DFT results

Zr(CH3NCH2) adsorbed on Si-terminated ZrSi2(021) (axes c < a < b) by rev-vdW-DF2 → shortest Zr–Si bond length between adsorbate and surface 2.69 Å, shortest adsorbate-surface Zr-Zr bond length 3.07 Å, shortest C–Si bond length between adsorbate and surface 1.95 Å, longest C–H bond in the adsorbed species 1.11 Å, intra-adsorbate Zr–N bond length 2.06 Å, longest C–N bond in the adsorbed species 1.46 Å